Within r2SCAN, La2Ni4CuSb3 in P-4m2 is found to have a quadrupole coupling size (Cu) of 14.8 MHz and a highest NQR line (Cu) of 7.39 MHz. Sr2MgIrO6 in I4/m was studied in r2SCAN, where its quadrupole coupling size (Mg) equals 0.622 MHz and its highest NQR line (Mg) equals 0.187 MHz. RbLiHg2Br6 in P1 was studied in r2SCAN+rVV10, where its quadrupole coupling size (Li) equals 0.066 MHz and its highest NQR line (Li) equals 0.034 MHz. Within r2SCAN+rVV10, SrCuTe2Se4 in I-42m is found to have a quadrupole coupling size (Cu) of 5.33 MHz, a highest NQR line (Cu) of 2.66 MHz, a field gradient Vzz (Te) of -62.6 ×10²¹ V/m², a field gradient's asymmetry (Te) of 0.00, a field gradient Vzz (Se) of 35.8 ×10²¹ V/m² and a field gradient's asymmetry (Se) of 0.40. Hf6MnAl2 in P-62m was studied in r2SCAN, where its quadrupole coupling size (Al) equals 11.2 MHz and its highest NQR line (Al) equals 3.37 MHz. ZnSc4Se2S in P2/m was studied in r2SCAN, where its quadrupole coupling size (S) equals 1.25 MHz and its highest NQR line (S) equals 0.661 MHz. Within r2SCAN+rVV10, RbNa2Te4 in C2/c is found to have a quadrupole coupling size (Na) of 1.36 MHz and a highest NQR line (Na) of 0.743 MHz. Within r2SCAN+rVV10, Zr2At5Cl in Amm2 is found to have a quadrupole coupling size (Cl) of 7.70 MHz and a highest NQR line (Cl) of 3.91 MHz. InGa2Ge in R-3m was studied in r2SCAN, where its quadrupole coupling size (Ga) equals 3.35 MHz, its highest NQR line (Ga) equals 1.67 MHz, its field gradient Vzz (Ge) equals 4.46 ×10²¹ V/m², its field gradient's asymmetry (Ge) equals 0.00, its quadrupole coupling size (Ge) equals 21.1 MHz and its highest NQR line (Ge) equals 3.52 MHz. Within r2SCAN, MoNi in Cmcm is found to have a quadrupole coupling size (Ni) of 2.46 MHz and a highest NQR line (Ni) of 1.27 MHz. Sr2MnPt3Si4 in P-4m2 was studied in r2SCAN, where its quadrupole coupling size (Mn) equals 15.7 MHz and its highest NQR line (Mn) equals 4.70 MHz. LaMgRhGe2 in I-4m2 was studied in r2SCAN, where its quadrupole coupling size (Mg) equals 0.895 MHz, its highest NQR line (Mg) equals 0.268 MHz, its field gradient Vzz (Rh) equals 0.42 ×10²¹ V/m², its field gradient's asymmetry (Rh) equals 0.00, its field gradient Vzz (Ge) equals 7.71 ×10²¹ V/m² and its field gradient's asymmetry (Ge) equals 0.78. Within r2SCAN+U+rVV10, NiTcBr6 in P-31m is found to have a quadrupole coupling size (Tc) of 0.124 MHz, a highest NQR line (Tc) of 0.021 MHz, a field gradient Vzz (Br) of -29.2 ×10²¹ V/m², a field gradient's asymmetry (Br) of 0.83, a quadrupole coupling size (Br) of 218 MHz and a highest NQR line (Br) of 121 MHz. Ta4NbMn in P4/mmm was studied in r2SCAN, where its quadrupole coupling size (Mn) equals 24.1 MHz and its highest NQR line (Mn) equals 7.22 MHz. Sc5As2S in Pnma was studied in r2SCAN, where its quadrupole coupling size (S) equals 4.22 MHz and its highest NQR line (S) equals 2.20 MHz. Within r2SCAN, LaMgAu4Zn2 in R-3m is found to have a quadrupole coupling size (Mg) of 1.67 MHz, a highest NQR line (Mg) of 0.500 MHz, a field gradient Vzz (Zn) of 3.48 ×10²¹ V/m², a field gradient's asymmetry (Zn) of 0.00, a quadrupole coupling size (Zn) of 10.3 MHz and a highest NQR line (Zn) of 3.08 MHz.